EAM (force field) gives Ni7 Ta1 [No. 225] a B_0 of 197 GPa.
DFT-PBEsol predicts that Ag1 Cr4 O8 Zn1 [No. 216] has a B_0 of 187 GPa.
DFT-HSE06 predicts that O1 Se2 Si1 Sr1 [No. 19] has a B_0 of 23 GPa.
PET-OMat-S (machine-learned potential) gives Mo1 N2 V1 [No. 187] a B_0 of 347 GPa.
PET-OMAD-S (machine-learned potential) predicts that Li3PSe4 (lithium tetraselenophosphate) [No. 121] has a B_0 of 29 GPa.
MACE-MPA-0 (machine-learned potential) predicts that Al4 Ni5 Ti3 [No. 25] (remark: doubtful: it relaxed to a cell whose proportions differ from the given one's by over 8%) has a B_0 of 149 GPa.
PET-OMat-S+D3(BJ) (machine-learned potential) predicts that Cu1 Te2 Y1 [No. 164] has a B_0 of 63 GPa.
DFT-PBEsol gives Cu7 Pb1 [No. 139] a B_0 of 132 GPa.